DFT results

HSE06 hybrid DFT predicts that tetragonal AgCuPS4 (I-4, no. 82) (-3% biaxial strain in the (001) plane) has a calculated band gap of 0.0 eV. HSE06 hybrid DFT gives trigonal CdZrSeO6 (P312, no. 149) a calculated smallest direct gap of 3.448 eV. r2SCAN meta-GGA predicts that monoclinic SrPb5Te6 (C2/m, no. 12) (remark: without LO-TO splitting) has a highest zone-center phonon frequency of 123 cm⁻¹. TASK gives rhombohedral PbSnTe2 (R3m, no. 160) a calculated smallest direct gap of 1.656 eV.